| Formula | Space group | System | Method | Band gap by HSE06 with 10% exact exchange [eV] |
|---|---|---|---|---|
| Ir2 La2 O7 | #227 | share: 10 | HSE06 with 10% exact exchange | 0.00 |